Calculated properties

tetragonal BSi₂As in I4̄2d, -1.5% biaxial strain in the (001) plane by HSE06 -> unit-cell parameter a 4.995 Å, c 10.12 Å, crystallographic density Dx 3.733 g/cm3, mean NN distance 2.098 Å, minimum first-shell distance around As 2.366 Å, longest As–neighbour distance in the first coordination sphere 2.366 Å
Na2Ba2BiSb in P-4m2 by HSE06 -> ΔHf -0.89 eV atom⁻¹